Calculated properties

formula, symmetry, functional, V/N [Å³ per atom]
Fe6CoGe, "R-3m, No. 166", DFT-r2SCAN, 11.8